Computed values

According to DFT-PBE, delta-MoN (P63mc, No. 186) has a density of states within about 0.4 eV of the Fermi level of 0.404 states/eV per atom.

At the AM05 level, Si6C5Ge (P3m1, No. 156) (at 4.5 gigapascals) shows a density of states within about 0.4 eV of the Fermi level of 0.152 states/eV per atom.

At the r2SCAN+rVV10 level, PbVCSn (P3m1, No. 156) (in the unit cell of PbSiCSn) shows a density of states within about 0.4 eV of the Fermi level of 0.532 states/eV per atom.

According to DFT-PBE, AlPtMo6 (P-4m2, No. 115) has a density of states within about 0.4 eV of the Fermi level of 0.739 states/eV per atom.

According to DFT-PBE, MoRe2O9 (P4/mmm, No. 123) ((001) plane strained biaxially by -1.2%) (remark: doubtful) has a density of states within about 0.4 eV of the Fermi level of 0.169 states/eV per atom and an energy relative to the unstrained cell of 8.662 meV/atom.

At the DFT-r2SCAN level, W3P (I-42m) shows a density of states within about 0.4 eV of the Fermi level of 0.571 states/eV per atom.

According to DFT-PBEsol, Co3NiSi8 (Cmmm) (at 10 GPa) has a density of states within about 0.4 eV of the Fermi level of 0.241 states/eV per atom.

According to DFT-PBE, ordered Ge1.5Si0.5C (P63/mmc, No. 194) has a density of states within about 0.4 eV of the Fermi level of 0.272 states/eV per atom.

According to TPSS, Mo3ZnLa2O10 (I-4m2, No. 119) has a density of states within about 0.4 eV of the Fermi level of 0.441 states/eV per atom, a spin polarisation near the Fermi level of 28.74 % and a largest spin moment on one atom of 0.687 μB.

At the DFT-PBE level, Al3Mo4Sc2C3 (Cmcm, No. 63) shows a density of states within about 0.4 eV of the Fermi level of 0.581 states/eV per atom.

According to revPBE, Mn3CuZn4 (Im-3m) has a density of states within about 0.4 eV of the Fermi level of 0.506 states/eV per atom and a largest spin moment on one atom of 3.302 μB.

According to AM05, ZnAu (Pm-3m, No. 221) (in the unit cell of MnZn) has a density of states within about 0.4 eV of the Fermi level of 0.219 states/eV per atom.

According to DFT-PBE, GaPt6Ni (P4/mmm, No. 123) has a density of states within about 0.4 eV of the Fermi level of 1.102 states/eV per atom.

At the DFT-PBE level, W2GeSi3 (Imma) (at 6 GPa) shows a density of states within about 0.4 eV of the Fermi level of 0.161 states/eV per atom.

At the DFT (LDA) level, VNb2Ta3N6 (P3, No. 143) ((0001) plane strained biaxially by +2.4%) shows a density of states within about 0.4 eV of the Fermi level of 0.166 states/eV per atom.

At the DFT-PBEsol level, NiCo4Si10 (I4/mmm, No. 139) ((110) plane strained biaxially by -1%) (remark: doubtful: the differences between the cells may be largely numerical noise or rounding) shows a density of states within about 0.4 eV of the Fermi level of 0.274 states/eV per atom.